Ba3LaTiV3O12 (R-3m), double counting: following, bands: r2scan, kelvin: 600
functional: r2SCAN+DMFT at 600 K
DMFT magnetic-ion character of the band-edge states (lesser of the two edge values, 0 if there is no gap or a broad band defines it): 0.00 %

spinel Ni2GeO4
functional: r²SCAN
cell volume per atom: 9.9 A^3/atom

SrCaMoTe4 (P2/m)
functional: r²SCAN
net magnetic moment μ: 0.00 μ_B/atom

WZr2O7 (Pc, monoclinic)
functional: r2SCAN+rVV10
heat of formation: -3.18 eV atom⁻¹

LaCmAu2 (Amm2)
functional: r²SCAN
heat of formation: -0.85 eV atom⁻¹

NaTlRhMo2O15P3 (Pmmn, orthorhombic)
functional: r2SCAN+U
maximum local magnetic moment: 0.44 μ_B
saturation magnetization: 0.00 T
energy by which FM order is favored over the best competing order: -80.7 meV per magnetic atom

PtNi3Fe4Si16 (P4/mmm, tetragonal)
functional: r²SCAN
shear modulus of elasticity: 62.8 GPa
E-modulus: 169 GPa

Fe20V3Ta5Lu2 (I-4m2, tetragonal)
functional: r²SCAN
net magnetic moment μ: 1.38 μ_B/atom

Co3Ta (I4/mmm, tetragonal)
functional: r²SCAN
maximum local magnetic moment: 1.63 μ_B
saturation magnetization: 0.63 T
unsigned degree of spin polarisation at E_F: 60 %
energy by which FM order is favored over the best competing order: 48 meV per magnetic atom

Cr5MnN3 (Cm, monoclinic)
functional: PBEsol
net magnetic moment μ: 0.11 μ_B/atom

superfluorous phase B (Mg10Si3O14F4)
functional: G₀W₀@r2SCAN, before the exciton
one-shot GW bandgap before subtracting the exciton binding energy: 8.80 eV

IrScNi2MgLi5O10 (C2, monoclinic)
functional: r²SCAN
maximum local magnetic moment: 1.47 μ_B
saturation magnetization: 0.00 T
energy by which FM order is favored over the best competing order: -102 meV per magnetic atom

NbV2In (Fm-3m), (100) surface
functional: PBEsol
surface energy γ: 2.33 J m-2

Ru3MgSb3 (P-6m2, hexagonal)
functional: r2SCAN+rVV10
cell volume per atom: 18.3 A^3/atom

NbFeCa2O6 (C2/c, monoclinic)
functional: r²SCAN
maximum local magnetic moment: 3.84 μ_B
saturation magnetization: 0.00 T
energy by which FM order is favored over the best competing order: -195 meV per magnetic atom

WBa2O3N (Immm, orthorhombic)
functional: r²SCAN
volumetric mass density: 7.89 g/cm^3
energy relative to competing phases: 64 meV per atom
crystal binding energy relative to isolated atoms: 5.94 eV atom⁻¹
D(E_F): 0.18 per eV per atom